DFT results

ZrVC2 in R-3m (-3.6% uniaxial strain along [11-20]) was studied in PW91, where its DOS within ~0.2 eV of EF equals 0.450 states/eV per atom, its average Fermi velocity equals 3.926 10⁵ m/s, its E_strained − E_unstrained equals 19.90 meV/atom and its stress along the uniaxial loading direction (positive for tension) equals -16.09 GPa.
Ag2CuSn in Pmm2, orthorhombic ([001]–[100] shear strain: +3%) was studied in DFT (PBEsol), where its DOS within ~0.2 eV of EF equals 0.259 states/eV per atom, its E_strained − E_unstrained equals 1.433 meV/atom and its shear stress equals 0.931 GPa.
Within DFT (PBEsol), CoMn in R-3m, rhombohedral ([11-20]–[0001] shear strain: +3.6%) is found to have a DOS within ~0.2 eV of EF of 1.680 states/eV per atom and an average Fermi velocity of 3.181 10⁵ m/s.
Within DFT (PBE), Ti2Nb5 in C2/m, monoclinic (+2% equibiaxial strain in (001)) is found to have a DOS within ~0.2 eV of EF of 1.639 states/eV per atom, an E_strained − E_unstrained of 7.942 meV/atom and an average in-plane normal stress (+ tensile, − compressive) of 3.429 GPa.
HfN in P63/mmc (+3% biaxial strain in the (0001) plane, other dimensions held) was studied in DFT (PBE) (remark: doubtful: the k-mesh, or the interpolation on it, may be too coarse), where its DOS within ~0.2 eV of EF equals 0.250 states/eV per atom and its average Fermi velocity equals 5.155 10⁵ m/s.
rock-salt LaAs in Fm-3m, cubic was studied in DFT (PBE) (remark: doubtful), where its DOS within ~0.2 eV of EF equals 0.085 states/eV per atom.
Within DFT (r2SCAN), Pd2Au3Ag in C2/m, monoclinic (+0.5% equibiaxial strain in (001)) is found to have a DOS within ~0.2 eV of EF of 0.315 states/eV per atom, an E_strained − E_unstrained of 0.541 meV/atom and an average in-plane normal stress (+ tensile, − compressive) of 0.972 GPa.
Within DFT (PBE), FeCoNi in P3m1, trigonal is found to have a DOS within ~0.2 eV of EF of 1.239 states/eV per atom, an average Fermi velocity of 2.425 10⁵ m/s, a spin polarization near the Fermi level of -72.50 % and a largest local magnetic moment (spin contribution) of 2.496 Bohr magnetons.
B19 WIr ([001]–[010] shear strain: +1.12%) was studied in LAK, where its DOS within ~0.2 eV of EF equals 0.576 states/eV per atom and its average Fermi velocity equals 5.951 10⁵ m/s.
TaSi in Fm-3m was studied in optB88-vdW, where its DOS within ~0.2 eV of EF equals 0.585 states/eV per atom, its average Fermi velocity equals 6.459 10⁵ m/s, its Hill-averaged shear modulus GH equals 73.06 GPa, its Hill-averaged Young's modulus equals 190.0 GPa, its single-crystal elastic constant C11 equals 385.8 GPa and its single-crystal elastic constant C12 equals 44.97 GPa.
Within DFT (r2SCAN), Si7C in Amm2 (-3.6% biaxial strain in the (001) plane) is found to have a DOS within ~0.2 eV of EF of 0.083 states/eV per atom, an E_strained − E_unstrained of 31.14 meV/atom and an average in-plane normal stress (+ tensile, − compressive) of -8.076 GPa.
IrCoSi2 in Pmn21, orthorhombic (at the lattice parameters of IrPtSi2) was studied in r2SCAN+rVV10, where its DOS within ~0.2 eV of EF equals 0.758 states/eV per atom.